At the DFT-PBEsol level, Mo3Ag (P4/mmm) shows a mass per unit volume of 10.47 g/cc, an average nearest-neighbor distance ⟨d_NN⟩ of 2.628 Å, a unit-cell parameter a of 2.628 Å, a lattice constant c of 9.084 Å and an average distance from the Mo site to its 12 nearest neighbors of 2.832 Å.

According to DFT-PBEsol, TiMo (Pm-3m) has a mass per unit volume of 7.814 g/cc, an average nearest-neighbor distance ⟨d_NN⟩ of 2.708 Å, a unit-cell parameter a of 3.127 Å and an average distance from the Mo site to its 8 nearest neighbors of 2.708 Å.